DFT results

AlGaInN3 in No. 156, germanium atom occupying an aluminum lattice site, 1 in 4 by MACE-MPA-0 (machine-learned potential) -> substitution energy 2.57 eV
Sr2In2GaPb in P3m1, neutral Ga interstitial, 24-atom cell, from the pure elements by MACE-MPA-0 (machine-learned potential) -> E_f 0.54 eV
Ca3BaF4Cl4 in No. 107 by PET-MAD-S 1.6 (machine-learned potential) -> isotropic shear modulus μ (Hill approximation) 20.15 GPa, isotropic Young's modulus in the Voigt–Reuss–Hill (VRH) scheme 53.04 GPa, Γ-point frequency of the computational cell's topmost phonon branch 366.9 cm^-1, energy relative to the composition-weighted average of CaFCl and BaFCl in their P4/nmm forms 43.09 meV per atom, Poisson's ratio (Hill) 0.316, longitudinal sound velocity vl (polycrystalline) 4.649 km/s
TiHf3N4 in No. 221, neutral hydrogen interstitial, 32-atom cell by DFT (r2SCAN) -> maximum atomic displacement in the host lattice 0.164 angstrom
CsCl-type AlPt, neutral antisite aluminum on the platinum sublattice, 32-atom cell by DFT-PBEsol -> average DOS within approximately ±0.4 eV of the Fermi level 0.312 states/eV per atom
CdPb in P-6m2, (11-20) surface, 5.1 Å film by DFT-PBE -> E_vac − EF 3.73 eV
BiAs in R3m, (11-20) surface, 8.4 Å film by DFT-PBEsol -> mean NN distance 2.787 angstrom, separation of the film's two opposite outermost atomic planes 6.495 angstrom, minimum atomic pair distance r_min 2.778 angstrom
C49 titanium disilicide in No. 63, (001)-oriented surface, 7.2 Å film by DFT-PBE -> E_vac − EF 4.43 eV; vs experimental value: TiSi2 (Fddd): work function = 4 eV (approximate mid-value of reported values)
Fe3Ni2 in R-3m, (0001) surface, 8.1 Å film by DFT-PBEsol -> E_vac − EF 3.93 eV
orthorhombic germanium(II) sulfide, atomically thin sheet, 2 layers by rev-vdW-DF2 -> energy of cleavage 0.53 J m⁻²
PdPtFe2 in No. 47, (110)-oriented surface, 6.5 Å film by DFT-PBE -> average DOS within approximately ±0.2 eV of the Fermi level 0.852 states/eV per atom, spin polarization P close to the Fermi level -65.88 %, highest spin magnetic moment among all atomic sites 3.035 μ_B
NaGe3P3 in Pmc21, S substituting for P (site 1 of 3), 1 in 12 by DFT-PBE -> substitution energy 0.46 eV
α-MoSi2 in I4/mmm, (001) surface, 7.8 Å film by DFT-PBEsol -> surface formation energy 2.58 J m⁻²
stishovite (silicon dioxide) in No. 136, silver atom occupying a silicon lattice site, 1 in 8 by DFT-PBE -> length of lattice vector a 4.308 angstrom, cell length c 2.760 angstrom, average of the 6 shortest interatomic distances from the doping site 2.009 angstrom, lattice volume change on a per-atom basis 6.107 %
Zn2Mg3O5 in No. 71 by DFT (r2SCAN) -> atomic volume 9.5 Å^3/atom
chalcopyrite copper gallium selenide, (110)-oriented surface, 5.9 Å film by PET-MAD-S 1.6+D3(BJ) (machine-learned potential) -> surface formation energy 0.58 J m⁻²
InGaSe2 in P-3m1, sheet, 2 layers by HSE06@PBE -> calculated smallest direct gap 1.861 eV
SnTiSe4 in No. 74, (110)-oriented surface, 10.4 Å film by DFT (r2SCAN) -> IP 5.98 eV
A15 GaNb3 in No. 223 by DFT (r2SCAN) -> calculated E_gap 0.00 eV; vs experimental value: band gap = 0 eV (A15, a metal, no gap)
2H-tin(IV) sulfide, atomically thin sheet, 2 layers by PBE+D3(BJ) -> electron affinity χ 5.22 eV; vs experimental value: SnS2 (P-3m1): electron affinity = 4.24 eV
NaLiNb2O6 in R3, N substituting for O (4-fold site), 1 in 24 by DFT-PBE -> net μ_spin per cell 1 μ_B, highest spin magnetic moment among all atomic sites 0.754 μ_B
Au (gold), (110)-oriented surface, 11.4 Å film by DFT (LDA) -> mean NN distance 2.789 angstrom, separation of the film's two opposite outermost atomic planes 9.794 angstrom, minimum atomic pair distance r_min 2.768 angstrom
WMoS2Se2 in P-6m2, Nb substituting for W, 1 in 4 by DFT (r2SCAN) (remark: doubtful: it includes the strain energy of another functional's geometry) -> substitution energy -0.68 eV
Cr2VO6 in No. 136 by LDA+U -> calculated HOMO-LUMO gap 0.000 eV